Simulation summary

## Ga2PSb(11-20) surface (No. 156), film 4.1 angstroms in thickness
DFT (PBEsol) results
surface energy per unit area: 0.44 J/m²

## C49 zirconium disilicide(110) surface, film 10.7 angstroms in thickness
PET-OMat-S (machine-learned potential) results
surface energy per unit area: 1.70 J/m²

## InGaO3(11-20) surface (No. 161), film 7.9 angstroms in thickness
DFT (PBEsol) results
surface energy per unit area: 1.27 J/m²

## NiMnS2(10-10) surface (No. 166), film 4.8 angstroms in thickness
DFT (LDA) results
surface energy per unit area: 0.02 J/m²

## NbLaBa2O6(010) surface (No. 12), film 6.1 angstroms in thickness
DFT (PBE) results
surface energy per unit area: 0.84 J/m²

## InAg3(100) surface (No. 12), film 15.1 angstroms in thickness
optB88-vdW results
remark: doubtful: it includes the strain energy of another functional's geometry
surface energy per unit area: 0.83 J/m²

## ZnHgTe2(11-20) surface (No. 160), film 4.4 angstroms in thickness
r2SCAN+D4 results
remark: doubtful: it includes the strain energy of another functional's geometry
surface energy per unit area: 0.24 J/m²

## MgZnO2 (Cmmm), (010) surface, 11.7 Å film
DFT (PBEsol) results
surface energy per unit area: 3.23 J/m²

## rock-salt PbTe (Fm-3m), (001) surface, 12.9 Å film
optB88-vdW results
surface energy per unit area: 0.33 J/m²

## Pd2Rh(100) surface (No. 12), film 13.5 angstroms in thickness
MACE-MPA-0 (machine-learned potential) results
surface energy per unit area: 1.69 J/m²

## Cd3Pd(111) surface (No. 221), film 7.2 angstroms in thickness
vdW-DF-cx results
remark: doubtful: it includes the strain energy of another functional's geometry
surface energy per unit area: 0.99 J/m²

## stishovite (silicon dioxide) (No. 136), (100)-oriented surface, film 8.5 angstroms in thickness
non-SCC DFTB (tight binding) results
surface energy per unit area: 0.87 J/m²
observed: SiO2 (amorphous): mean surface energy = 0.26 J/m² (296 K, total surface energy (enthalpy), heat of solution)

## MoTaN(100) surface (No. 129), film 4.6 angstroms in thickness
vdW-DF2 results
surface energy per unit area: 2.82 J/m²

## AlInPAs(11-20) surface (No. 160), film 10.3 angstroms in thickness
DFT (PBEsol) results
remark: doubtful: it includes the strain energy of another functional's geometry
surface energy per unit area: 0.64 J/m²

## In2Ga2AlSb5 (R3m), (11-20) surface, 6.8 Å film
DFT (r2SCAN) results
surface energy per unit area: 0.51 J/m²

## NiSi2 (Fm-3m), (111) surface, 15.6 Å film
LDA (VWN) results
remark: doubtful: it includes the strain energy of another functional's geometry
surface energy per unit area: 1.30 J/m²

## antifluorite dirubidium selenide(110) surface (No. 225), film 23.0 angstroms in thickness
PBE+D3 results
remark: doubtful: it includes the strain energy of another functional's geometry
surface energy per unit area: 0.31 J/m²

## 1H-AlCaSi(11-20) surface (No. 187), film 8.4 angstroms in thickness
DFT (PBEsol) results
surface energy per unit area: 1.13 J/m²

## ilmenite-type sodium niobium oxide(10-11) surface (No. 148), film 13.4 angstroms in thickness
SevenNet-l3i5 (machine-learned potential) results
surface energy per unit area: 0.62 J/m²

## NiFeSi2(010) surface (No. 31), film 5.3 angstroms in thickness
DFT (LDA) results
remark: doubtful: it includes the strain energy of another functional's geometry
surface energy per unit area: 3.38 J/m²

## NaBi (P4/mmm), (110) surface, 7.2 Å film
DFT (PBEsol) results
surface energy per unit area: 0.46 J/m²

## Ni2GeSi (Pmm2), (110) surface, 4.6 Å film
DFT (r2SCAN) results
remark: doubtful: it includes the strain energy of another functional's geometry
surface energy per unit area: 0.94 J/m²

## strontium boride(311) surface (No. 221), film 6.3 angstroms in thickness
DFT (PBEsol) results
surface energy per unit area: 2.58 J/m²

## cesium aluminum bromide(001) surface (No. 62), film 10.3 angstroms in thickness
PET-OMAD-S (machine-learned potential) results
surface energy per unit area: 0.03 J/m²

## beta-germanium(IV) nitride(0001) surface, film 7.7 angstroms in thickness
DFT (LDA) results
remark: doubtful: it includes the strain energy of another functional's geometry
surface energy per unit area: 2.36 J/m²

## SnSiO4 (I41/amd), (110) surface, 7.0 Å film
PET-OMAD-S (machine-learned potential) results
surface energy per unit area: 1.19 J/m²

## silver indium ditelluride(11-20) surface (No. 160), film 4.7 angstroms in thickness
PET-OMat-S (machine-learned potential) results
surface energy per unit area: 0.14 J/m²

## AlIn2As2Sb(100) surface (No. 44), film 4.3 angstroms in thickness
DFT (LDA) results
surface energy per unit area: 0.56 J/m²

## Si3C(11-20) surface (No. 160), film 3.4 angstroms in thickness
DFT (PBE) results
surface energy per unit area: 0.68 J/m²

## rutile-type PdF2 (P42/mnm), (100) surface, 7.2 Å film
vdW-DF-cx results
remark: doubtful: it includes the strain energy of another functional's geometry
surface energy per unit area: 0.67 J/m²

## CoMo2S4(001) surface (No. 12), film 10.8 angstroms in thickness
PET-OMat-S (machine-learned potential) results
surface energy per unit area: 1.63 J/m²

## TaAs2 (C2/m), (100) surface, 8.1 Å film
RPBE results
remark: doubtful: it includes the strain energy of another functional's geometry
surface energy per unit area: 1.27 J/m²